Computed values

CrNiGe (Cmcm), neutral Ge vacancy, 24-atom cell, from the pure elements by HSE06 (remark: doubtful: it includes the strain energy of another functional's geometry) → energy of formation 1.31 eV
YSc₃Al₂N₆ (P2/m), neutral point defect Va_Sc (site 2 of 2), pure-element reservoirs, 24-atom supercell by MS1 (remark: doubtful: it includes the strain energy of another functional's geometry) → energy of formation 8.11 eV
In₅Al₂P₄Sb₃ (Cm), neutral point defect Sb_In (site 1 of 5), pure-element reservoirs, 42-atom supercell by TM (remark: doubtful: it includes the strain energy of another functional's geometry) → energy of formation 1.31 eV
Na2ThF6 (P-31m), neutral Na interstitial, 27-atom cell, from the pure elements by LDA (remark: doubtful: it includes the strain energy of another functional's geometry) → energy of formation 1.09 eV
MgZr₂Pd₉ (P4/mmm), neutral point defect Zr_Pd (site 3 of 4), pure-element reservoirs, 24-atom supercell by LDA (remark: doubtful: it includes the strain energy of another functional's geometry) → energy of formation 1.25 eV
Ca₂PdCuAl₄ (Amm2), neutral point defect Va_Ca (next to 10 Al and 3 Pd), pure-element reservoirs, 32-atom supercell by r²SCAN → energy of formation 2.66 eV
Y₂Ni₄ZnAs₃ (P4̄m2), neutral point defect Va_Y, pure-element reservoirs, 30-atom supercell by r²SCAN → energy of formation 4.24 eV
NbW₃ (Fm3̄m), neutral point defect Va_W (next to 4 Nb and 4 W), 32-atom simulation cell, W-rich chemical potentials by MS1 (remark: doubtful: it includes the strain energy of another functional's geometry) → energy of formation 3.89 eV
Al₆P₃AsSb₂ (P3m1), neutral point defect P_As, pure-element reservoirs, 48-atom supercell by SevenNet-l3i5 (machine-learned potential) → energy of formation -0.20 eV
GeSi₂C₂Sn (P6₃mc), neutral point defect Va_Ge, pure-element reservoirs, 36-atom supercell by r²SCAN → energy of formation 0.54 eV
H₃OBr, neutral point defect Va_Br in a sheet, pure-element reservoirs, 35-atom supercell by HSE06 → energy of formation 4.10 eV
CsRbCa₂Bi₂ (P4mm), neutral point defect Va_Ca, pure-element reservoirs, 24-atom supercell by AM05 (remark: doubtful: it includes the strain energy of another functional's geometry) → energy of formation 3.28 eV
Hf₃Fe₂In (P4/mmm), neutral point defect Va_In, pure-element reservoirs, 24-atom supercell by GGA-PBEsol → energy of formation 2.51 eV
Zr₄Co₇Ge₆ (Im3̄m), neutral point defect Va_Zr, pure-element reservoirs, 34-atom supercell by r²SCAN → energy of formation 3.59 eV
Ti₃Ta₂NbRu₆ (P3̄m1), neutral point defect Ta_Ru (next to 4 Ta and 4 Ti), pure-element reservoirs, 36-atom supercell by GGA-PBEsol → energy of formation 0.26 eV
La3Au8Al3 (P-1), neutral La vacancy (8-fold site), 28-atom cell, from the pure elements by PET-OMat-S (machine-learned potential) → energy of formation 3.07 eV